BaRu2BP [I4mm] by SevenNet-l3i5 (machine-learned potential) → elastic stiffness c44 20.41 GPa, Voigt-Reuss-Hill Poisson ratio ν_VRH 0.327, longitudinal sound velocity v_l (polycrystalline) 4.546 km/s, transverse sound velocity v_t of the polycrystalline aggregate 2.307 km/s, θ_D from elastic constants 287.8 K
SrLaAg2Sb2 [P-3m1] by PET-MAD-S 1.6 (machine-learned potential) → elastic stiffness c44 28.70 GPa, Voigt-Reuss-Hill Poisson ratio ν_VRH 0.266, longitudinal sound velocity v_l (polycrystalline) 3.493 km/s, transverse sound velocity v_t of the polycrystalline aggregate 1.971 km/s, θ_D from elastic constants 215.5 K
ZrRh2Cu [P4/mmm] by PET-OMat-S (machine-learned potential) → elastic stiffness c44 92.07 GPa, Voigt-Reuss-Hill Poisson ratio ν_VRH 0.316, longitudinal sound velocity v_l (polycrystalline) 5.259 km/s, transverse sound velocity v_t of the polycrystalline aggregate 2.727 km/s, θ_D from elastic constants 368.0 K
La2CuSiAl6 [P4mm] by DFT-PBEsol → elastic stiffness c44 48.66 GPa, Voigt-Reuss-Hill Poisson ratio ν_VRH 0.301, longitudinal sound velocity v_l (polycrystalline) 5.459 km/s, transverse sound velocity v_t of the polycrystalline aggregate 2.912 km/s, θ_D from elastic constants 360.0 K
rhombohedral GaF3 by PET-OMAD-S (machine-learned potential) → elastic stiffness c44 62.35 GPa, Voigt-Reuss-Hill Poisson ratio ν_VRH 0.064, longitudinal sound velocity v_l (polycrystalline) 4.614 km/s, transverse sound velocity v_t of the polycrystalline aggregate 3.150 km/s, θ_D from elastic constants 448.4 K
MgZn2SeTe2 [P3m1] by PET-OMAD-S (machine-learned potential) → elastic stiffness c44 15.95 GPa, Voigt-Reuss-Hill Poisson ratio ν_VRH 0.321, longitudinal sound velocity v_l (polycrystalline) 3.814 km/s, transverse sound velocity v_t of the polycrystalline aggregate 1.960 km/s, θ_D from elastic constants 216.2 K
KCu2BiCl6 [R-3] by PET-OMAD-S (machine-learned potential) → elastic stiffness c44 4.66 GPa, Voigt-Reuss-Hill Poisson ratio ν_VRH 0.373, longitudinal sound velocity v_l (polycrystalline) 2.592 km/s, transverse sound velocity v_t of the polycrystalline aggregate 1.166 km/s, θ_D from elastic constants 128.7 K
HgZn3STe3 [P3m1] by DFT-PBEsol → elastic stiffness c44 17.21 GPa, Voigt-Reuss-Hill Poisson ratio ν_VRH 0.329, longitudinal sound velocity v_l (polycrystalline) 3.511 km/s, transverse sound velocity v_t of the polycrystalline aggregate 1.773 km/s, θ_D from elastic constants 196.8 K
CdZn4S4Se [I-4m2] by SevenNet-0 (machine-learned potential) → elastic stiffness c44 33.73 GPa, Voigt-Reuss-Hill Poisson ratio ν_VRH 0.329, longitudinal sound velocity v_l (polycrystalline) 4.724 km/s, transverse sound velocity v_t of the polycrystalline aggregate 2.383 km/s, θ_D from elastic constants 283.8 K
TiNbRu2 [P4/mmm] by PET-OMAD-S (machine-learned potential) → elastic stiffness c44 78.08 GPa, Voigt-Reuss-Hill Poisson ratio ν_VRH 0.361, longitudinal sound velocity v_l (polycrystalline) 5.752 km/s, transverse sound velocity v_t of the polycrystalline aggregate 2.684 km/s, θ_D from elastic constants 366.1 K
ordered NbSe0.75S0.25 [P-6m2] by PET-OMAD-S (machine-learned potential) → elastic stiffness c44 112.8 GPa, ω_max(Γ) of the simulation cell 337.6 cm-1, mixing energy relative to NbS and NbSe in the P-6m2 structure 1.573 meV/atom, Voigt-Reuss-Hill Poisson ratio ν_VRH 0.308, longitudinal sound velocity v_l (polycrystalline) 5.532 km/s, transverse sound velocity v_t of the polycrystalline aggregate 2.916 km/s
Mg6GaSn [P4/mmm] by SevenNet-l3i5 (machine-learned potential) → elastic stiffness c44 6.68 GPa, Voigt-Reuss-Hill Poisson ratio ν_VRH 0.407, longitudinal sound velocity v_l (polycrystalline) 4.095 km/s, transverse sound velocity v_t of the polycrystalline aggregate 1.619 km/s, θ_D from elastic constants 195.8 K